Simulation summary

Within r²SCAN+rVV10, amorphous Si30.9Al9.7O25.5N33.9 (remark: a learned potential made the glass) is found to have a material density of 2.90 g cm⁻³.